Computed values

At the r²SCAN+rVV10 level, a SrPd5 (10-10) [P6/mmm]/VH2 (111) [Fm-3m] stack shows a work of separation of 2.47 J/m², a smallest cross-interface atomic separation of 1.80 Å and a contact potential Vc of 0.770 eV.

According to r²SCAN+rVV10 with HSE06 band edges, IrO2 (100) [P4_2/mnm] on AlGaN2 (100) [Pmc2_1] [wurtzite (11-20)] (remark: this method failed a lab check: a barrier's change between two metals on one substrate) has an Ec − EF at the interface of 2.22 eV and an EF − Ev at the interface of 2.16 eV.

According to r²SCAN+rVV10, a Pt (100) [Fm-3m]/SnO (001) [P4/nmm] stack (remark: this method failed a lab check: work of separation) has a work of separation of 2.86 J/m².

According to r2SCAN, a-HfO2 with an IrTa metal gate (remark: a learned potential made the glass) has a work function of the separated electrode of 4.11 eV and an unrelaxed interfacial separation energy per unit area of 3.53 J/m².

At the r²SCAN+rVV10 level, a Hf2Ge (211) [I4/mcm]/RbDyS2 (0001) [R-3m] stack (remark: this method failed a lab check: work of separation) shows a work of separation of 0.295 J/m².

According to r²SCAN+rVV10, a Ge (100) [Fd-3m]/SrTiO3 (100) [Pm-3m] stack has a work of separation of 1.40 J/m², a smallest cross-interface atomic separation of 1.97 Å and an interface dipole of 3.38 eV.

At the r²SCAN+rVV10 with HSE06 band edges level, Bi2Te3 on WSe2 (remark: this method failed a lab check: barrier for holes) shows a valence-band offset (WSe2 minus Bi2Te3) of 0.360 eV.

At the r²SCAN+rVV10 with HSE06 band edges level, Pb (111) on an Al2O3 (100) (β-gallia type) substrate shows an Ec − EF at the interface of 2.47 eV.

At the r²SCAN+rVV10 level, YOI/Bi2Se3 bilayer shows an interface binding energy of 11.7 meV/Å², a separation between the two sheets of 3.62 Å and an interface dipole of -0.0997 eV.

At the HSE06 + spin-orbit coupling level, Ge/ZnSSe (Se content 62.5%), coherently strained to (110)-oriented GaAs shows a valence-band offset (Ge minus ZnS0.375Se0.625) of 1.69 eV, a theoretical band gap of Ge of 0.711 eV and a theoretical band gap of ZnS0.375Se0.625 of 2.41 eV.

According to r²SCAN+rVV10, CsSO2F in P2_1/m, No. 11 has a shear modulus of 7 GPa and a Young's modulus E of 18 GPa.

According to r²SCAN+rVV10, an AlF3 (11-20) [R-3c]/ZnTe (110) [F-43m] stack has a work of separation of 0.454 J/m², a smallest cross-interface atomic separation of 2.04 Å and an interface dipole of 1.73 eV.